Crystal  System  Method  Remark  Result
cleavage of the Ta–O bond by aqueous F⁻ in the TaO(OH)$_{2}$-OTaO(OH)$_{2}$ cluster model of Ta$_{2}$O$_{5}$  alternative path (not the lowest found) with the incoming ligand adding to the metal first, 3 extra explicit waters, 1 M etchant  LC-ωPBE-D3(BJ)/SMD//B3LYP-D4  this method missed its lab check; the metal has fewer neighbors than in many solids, so may react far more easily than its film; the metal may hold too few waters; ωB97M-V's barriers on metals are below measured ones; forms with a further bridge, which can be much lower, were left out  Gibbs free energy barrier at 25 °C (largest rise from the reactants or any preceding minimum) 70.6 kJ/mol
the aqueous cleavage of the Si-O bond of Si(OSiH3)(CH3)2-OSiH3 (a cluster model of a low-k organosilicate) by H3PO4 with H3O⁺  3 further explicit waters, etchant at 1 mol/L, its parts already together, an alternative to the lowest path found, direct path with no adduct  ωB97M-V/C-PCM//B3LYP-D4  this method missed its lab check  Gibbs free energy barrier at 25 °C (largest rise from the reactants or any preceding minimum) 94.9 kJ/mol
cleavage of the Si-H bond of SiH$_{2}$(GeH$_{3}$)-H (a cluster model of SiGe) by F⁻ with NH$_{4}$⁺ in aqueous solution  associative route in 1 M pre-associated etchant with 3 extra explicit solvent waters  r²SCAN-D4/SMD//B3LYP-D4  this method missed its lab check  Gibbs free energy barrier at 25 °C (largest rise from the reactants or any preceding minimum) 83.7 kJ/mol; log10 k (Eyring, per bond, k in s⁻¹, 25 °C, 1 M preassociated etchant) -1.9
aqueous reaction Si(OH)$_{3}$-NHSi(NH$_{2}$)$_{3}$ + F⁻ (Si–N cleavage, SiN_x cluster model)  3 extra explicit H2O, [etchant] = 1 M, associative alternative to the lowest pathway found  ωB97M-V/SMD//B3LYP-D4  this method missed its lab check; ωB97M-V's Si-N barriers are far below those from measured etch rates  Gibbs free energy barrier at 25 °C (largest rise from the reactants or any preceding minimum) 73.2 kJ/mol
aqueous-phase hydrolysis of the Si-O linkage by water in the Si(OH)$_{2}$F-OSi(OH)$_{3}$ cluster representing SiO$_{2}$  associative mechanism, in pure water, 4 extra water molecules treated explicitly  PBE0-D3(BJ)/SMD//B3LYP-D4  this method missed its lab check  Gibbs free energy barrier at 25 °C (largest rise from the reactants or any preceding minimum) 55.6 kJ/mol; log10 of the Eyring rate constant per bond (s⁻¹) in pure water at 25 °C 3.1
Si-N cleavage reaction in silicon nitride wet etching by aqueous H$_{2}$PO$_{4}$⁻ (model cluster Si(NH$_{2}$)$_{2}$(OH)-N(SiH$_{3}$)$_{2}$)  associative attack at 1 molar etchant, with 3 more water molecules included explicitly  ωB97M-V/C-PCM//B3LYP-D4  this method missed its lab check; ωB97M-V's Si-N barriers are far below those from measured etch rates  Gibbs free energy barrier at 25 °C (largest rise from the reactants or any preceding minimum) 51.4 kJ/mol; common logarithm of the transition-state theory (TST) rate per bond per second in 1 molar etchant at 25 °C 3.8
aqueous-phase reaction of OH⁻ with Si(SiH$_{3}$)F$_{2}$-SiH$_{3}$ (Si cluster model) that breaks the Si-Si bond  4 extra explicit H2O, [etchant] = 1 M, associative alternative to the lowest pathway found  r²SCAN-D4/SMD//B3LYP-D4  this method missed its lab check  Gibbs free energy barrier at 25 °C (largest rise from the reactants or any preceding minimum) 41.1 kJ/mol
In–Sb oxidation by H$_{2}$O$_{2}$(aq) in InSb modeled as the InCl$_{2}$(H$_{2}$O)-SbH$_{2}$ cluster  +3 explicit H₂O, c(etchant) = 1 mol/L, stepwise oxidation, alternative to the most favorable path found  ωB97M-V/SMD//B3LYP-D4  this method missed its lab check; the vibrations don't confirm a saddle; probably too high, as this functional overestimates saddles with a long O-O bond; the metal has fewer neighbors than in many solids, so may react far more easily than its film; the metal may hold too few waters; ωB97M-V's barriers on metals are below measured ones  Gibbs free energy barrier at 25 °C (largest rise from the reactants or any preceding minimum) 122.5 kJ/mol
the aqueous cleavage of the Si-O bond of Si(NH2)3-OSiH3 (a cluster model of silicon oxynitride) by H2F3⁻  3 further explicit waters, etchant at 1 mol/L, associative path  ωB97M-V/C-PCM//B3LYP-D4  this method missed its lab check; probably overstates the barrier, as another protonated group would leave first  Gibbs free energy barrier at 25 °C (largest rise from the reactants or any preceding minimum, including off-path minima) 77.5 kJ/mol; common logarithm of the transition-state theory (TST) rate per bond per second in 1 molar etchant at 25 °C -0.8
aqueous oxidation of the Si-Si bond of SiH2(NH2)-SiH3 (a cluster model of silicon-rich nitride) by peracetic acid  3 more waters included explicitly, 1 mol dm⁻³ etchant, oxidation proceeds stepwise  LC-ωPBE-D3(BJ)/SMD//B3LYP-D4  this method missed its lab check; probably overstates the barrier, as another protonated group would leave first  Gibbs free energy barrier at 25 °C (largest rise from the reactants or any preceding minimum) 63.5 kJ/mol; common logarithm of the transition-state theory (TST) rate per bond per second in 1 molar etchant at 25 °C 1.7
aqueous cleavage of the Si-O bond of Si(OH)3-OH by water (helped by ethylenediamine)  3 extra explicit H2O, [etchant] = 1 M, associative alternative to the lowest pathway found  r²SCAN-D4/SMD//B3LYP-D4  this method missed its lab check  Gibbs free energy barrier at 25 °C (largest rise from the reactants or any preceding minimum) 56.5 kJ/mol
the aqueous cleavage of the Ti-N bond of Ti(OH)3-NHTi(OH)3 (a cluster model of the oxidised surface of a nitride of Ti) by HO2⁻ (keeping its O-O bond)  3 further explicit waters, etchant at 1 mol/L, a path on which the metal first binds the new group  ωB97M-V/SMD//B3LYP-D4  this method missed its lab check; the metal has fewer neighbors than in many solids, so may react far more easily than its film; the metal may hold too few waters; ωB97M-V's barriers on metals are below measured ones; forms with a further bridge, which can be much lower, were left out  Gibbs free energy barrier at 25 °C (largest rise from the reactants or any preceding minimum) 24.7 kJ/mol; common logarithm of the transition-state theory (TST) rate per bond per second in 1 molar etchant at 25 °C 8.5
Si-N cleavage reaction in silicon nitride wet etching by aqueous HF$_{2}$⁻ (model cluster Si(NH$_{2}$)$_{3}$-NH$_{2}$)  no further explicit solvent waters, etchant at 1 M, associative alternative path, not the lowest located  LC-ωPBE-D3(BJ)/SMD//B3LYP-D4  this method missed its lab check; with so few waters the barrier may be far off; ωB97M-V's Si-N barriers are far below those from measured etch rates  Gibbs free energy barrier at 25 °C (largest rise from the reactants or any preceding minimum) 71.6 kJ/mol
aqueous cleavage of the Ge-O bond of Ge(GeH3)3-OGeH3 (a cluster model of germanium's native oxide) by H2O2 (keeping its O-O bond)  3 extra explicit H2O, [etchant] = 1 M, associative alternative to the lowest pathway found  r²SCAN-D4/SMD//B3LYP-D4  this method missed its lab check; rough, as a constrained structure stands in for a saddle  Gibbs free energy barrier at 25 °C (largest rise from the reactants or any preceding minimum) 109.1 kJ/mol
the aqueous cleavage of the Si-O bond of Si(CH3)2(OH)-OSi(OH)3 (a cluster model of a low-k organosilicate) by F⁻  3 further explicit waters, etchant at 1 mol/L, associative path  ωB97M-V/C-PCM//B3LYP-D4  this method missed its lab check  Gibbs free energy barrier at 25 °C (largest rise from the reactants or any preceding minimum) 71.6 kJ/mol; common logarithm of the transition-state theory (TST) rate per bond per second in 1 molar etchant at 25 °C 0.2
Si-N bond cleavage in SiF$_{3}$-N(SiH$_{3}$)$_{2}$ (silicon nitride cluster model) by CH3COOH in water  3 extra explicit H2O, [etchant] = 1 M, associative alternative to the lowest pathway found  PBE0-D3(BJ)/SMD//B3LYP-D4  this method missed its lab check; rough, as a constrained structure stands in for a saddle; ωB97M-V's Si-N barriers are far below those from measured etch rates  Gibbs free energy barrier at 25 °C (largest rise from the reactants or any preceding minimum) 46.6 kJ/mol